DFT results

6R-tantalum(IV) selenide (R3m, rhombohedral), Co atom occupying a Ta lattice site (site 2 of 2), 1 in every 8 substituted; PET-OMat-S (machine-learned potential) (remark: doubtful: it includes the strain energy of another functional's geometry); energy of substitution 1.93 eV
Zr₂Se₃Te (Cc, monoclinic); r²SCAN+rVV10 (remark: doubtful: it includes the strain energy of another functional's geometry); ΔHf -1.43 eV atom⁻¹
Ga₄NPAs₂ (P4̄m2, tetragonal), neutral As-on-P antisite defect, supercell size: 32 atoms; HISS; computed width of the largest electronic gap close to EF 1.131 eV; computed energy of the lowest unoccupied state relative to the highest occupied state 1.131 eV
Sn₂AsTe (112̄0) surface (R3̄m, rhombohedral), 8.4-Å-thick slab; DFT-PBEsol; D(E) averaged from about 0.2 eV below to about 0.2 eV above EF 0.316 states/eV per atom